Mo3CrCN3 in Pm, at 6 GPa
functional: PET-MAD-S 1.6 (machine-learned potential)
cell volume per atom: 9.5 Å³/atom